DFT results

At the r²SCAN level, Al$_2$SSe$_2$ in Imm2 shows an atomic volume of 24 Å³ per atom.

According to LDA, LaNaSe$_2$ in R$\bar{3}$m has an atomic volume of 27 Å³ per atom.

According to PET-OMAD-S (machine-learned potential), Ca6S5Te in C2/m has an atomic volume of 24 Å³ per atom.

According to HSE, MnNaSb in P4/nmm (uniaxial strain ε = -1.5% along [100]) has an atomic volume of 27 Å³ per atom.

According to r²SCAN, ZnScAsSe in R3m has an atomic volume of 26 Å³ per atom.

At the GGA-PBEsol level, SnAu$_2$Cu$_3$ in C2/m ((010) biaxial strain, ε = -2%) shows an atomic volume of 15 Å³ per atom.

At the AM05 level, SnZn$_2$AuNa in I4mm shows an atomic volume of 20 Å³ per atom.

According to PET-MAD-S 1.6 (machine-learned potential), W3Mo5 in Fmmm has an atomic volume of 16 Å³ per atom.

According to r2SCAN+SOC, ordered Hg$_{0.5}$Zn$_{0.5}$Se in Cm (2 GPa) has an atomic volume of 25 Å³ per atom.

According to vdW-DF3-opt1, Nb$_4$CN$_3$ in Amm2 has an atomic volume of 11 Å³ per atom.

At the PET-OMat-S (machine-learned potential) level, Ga$_3$Ir$_2$ in P$\bar{3}$m1 shows an atomic volume of 16 Å³ per atom.

At the AM05 level, ZnAgAuPt in P4mm shows an atomic volume of 15 Å³ per atom.

At the PET-OMat-S (machine-learned potential) level, MgCdSc8Zr2 in I4/mmm (+0.8% biaxial strain in the (110) plane) shows an atomic volume of 24 Å³ per atom.

According to LDA, Au$_3$BaSi in R3m has an atomic volume of 22 Å³ per atom.

At the PET-MAD-S 1.6 (machine-learned potential) level, Ra$_2$Rb$_2$O$_3$ in C2/m shows an atomic volume of 27 Å³ per atom.

According to MACE-MPA-0 (machine-learned potential), InZnAgLa in F$\bar{4}$3m has an atomic volume of 23 Å³ per atom.